First-principles data

We ran r²SCAN on Sr₃Ga₂P₄ (C2/c) and found that its energy of formation is -1.05 eV/atom.
We ran r2SCAN+U on Li₄MnCrO₆ (C2) and found that its energy of formation is -2.21 eV/atom.
We ran a learned potential, on a structure that the potential relaxed and DFT didn't on Fe₅B (Cmcm) and found that its volume by a learned potential, on a structure that it relaxed and DFT didn't is 10.43 Å³ per atom, its formation energy by a learned potential, on a structure that it relaxed and DFT didn't is -0.074 eV per atom and its energy above rivals by a learned potential, on a structure that it relaxed and DFT didn't is 42 meV per atom.
When Eu₂HfZrO₆ (I4/m) is calculated with PBE, the density is 7.99 g/cm³, the energy above competing phases is 23 meV/atom and the cohesive energy is 6.78 eV/atom.
We ran PBE on cubic perovskite CsPbBr₃ and found that its density is 4.45 g/cm³, its energy above competing phases is 15 meV/atom and its cohesive energy is 2.87 eV/atom. When CsPbBr3 (orthorhombic, Pnma) is measured, the density is 4.87 g/cm³ (300 K).
When AlCrO₃ (R32) (double counting: following, kelvin: 600) is calculated with PBEsol+DMFT at 600 K, the magnetic ions' share of the states at the poorer edge of the gap by DMFT, taken as 0 if there is no gap or a wide band sets it is 81 %.
When α-quartz GeO₂ is calculated with PBE, the net moment is 0.00 μB/atom.
When BaSrAg4Se4 (P4/mmm) is calculated with HSEsol, the energy of formation is -0.99 eV/atom.
We ran HSE06 on Bi₂TeS₂ (Immm) and found that its computed least direct gap is 1.32 eV.
We ran r²SCAN on B₂O₃-II and found that its density is 3.10 g/cm³, its energy above competing phases is 11 meV/atom and its cohesive energy is 6.71 eV/atom. When it is measured, the density is 3.11 g/cm³ (B2O3-II). When B2O3 (hexagonal, P3121) is measured, the cohesive energy is 6.4718 eV per atom (0 K).
When GeTa₃Te₆ (Cmc2₁) is calculated with PBE, the net moment is 0.00 μB/atom.
We ran HSE06 on LaCuO2 (P4/nmm) and found that its computed band gap is 2.04 eV.